Calculated properties

* Hf0.5Zr0.5O2:Sc (Pca2₁, 6.25% cation-site substitution, 1.56% of O sites vacant for charge balance), in-plane lattice fixed to the polar phase's (001) plane at -1% biaxial strain, most stable orientation of this phase, one Hf15Zr15Sc2O63 special quasirandom structure: LDA (remark: not checked against measurements) smallest of the three pseudocubic lattice parameters 4.946 Å, intermediate pseudocubic lattice parameter 5.060 Å, pseudocubic long-axis length 5.135 Å
* ZrO2 in the tetragonal P42/nmc structure with Co replacing 9.38% of the cations, charge-balanced by vacancies on 4.69% of the O sites, 0 GPa, Zr29Co3O61 quasirandom supercell, single configuration: HSE06 (remark: not checked against measurements; the tetragonal cell is distorted, and is tetragonal only on average) smallest of the three pseudocubic lattice parameters 5.072 Å, intermediate pseudocubic lattice parameter 5.073 Å, pseudocubic long-axis length 5.144 Å